Simulation summary

Within PBEsol, Mn3CoFe6Ni6 (space group I4mm) (+3% uniaxial strain along [001]) is found to have an electronic DOS in a window of about ±0.4 eV centered on the Fermi energy of 1.206 states/eV per atom, a spin polarization near E_F of 8.91 %, a largest atomic spin magnetic moment of 2.993 μB, a strain energy per atom of 6.302 meV per atom and an applied uniaxial stress (σ > 0 for tension) of 6.206 GPa.
BiBr6Cs2In (space group Fm-3m, No. 225) ((001)-plane biaxial strain: +1%) was studied in r²SCAN, where its atomic volume equals 41.9 A^3/atom.
BaFeO6Sc2 (space group R-3, No. 148) was studied in r²SCAN, where its atomic volume equals 13.3 A^3/atom.
Within PET-OMat-S (machine-learned potential), Al2Ta5W (space group P-4m2, No. 115) is found to have a compression modulus of 189 GPa.
PtCu3Al6 (space group P3m1) (+1.2% biaxial strain in the (0001) plane) was studied in revTPSS, where its electronic DOS in a window of about ±0.2 eV centered on the Fermi energy equals 0.286 states/eV per atom.
AlFeSn (space group I4mm, No. 107) ((001)-plane biaxial strain: +1.5%) was studied in PBEsol, where its net spin moment equals 0.33 μB/atom.
BaFeLaO6Sn (space group Pc, No. 7) was studied in PBEsol (remark: not the ground state; without LO-TO splitting), where its highest Γ-point phonon frequency equals 654 cm-1.
Mo3MnGa2C2 (space group P3m1) was studied in PBEsol, where its net spin moment equals 0.21 μB/atom.
Ag4AuNiSn2 (space group Amm2, No. 38) (keeping the AuCu4NiSn2 lattice) was studied in EV93, where its electronic DOS in a window of about ±0.2 eV centered on the Fermi energy equals 0.341 states/eV per atom.
B7N4P3 (space group I-4m2, No. 119) was studied in PET-MAD-S 1.6 (machine-learned potential), where its compression modulus equals 248 GPa.
GaMn2S8Ti3 (space group R-3m, No. 166) was studied in PBEsol (remark: not the ground state), where its transverse acoustic velocity v_T in polycrystalline form equals 2.869 km s⁻¹ and its Debye temperature Θ_D from the average sound velocity equals 364.5 K.
FrMnP (space group P4/nmm, No. 129) was studied in PBEsol, where its atomic volume equals 31.9 A^3/atom.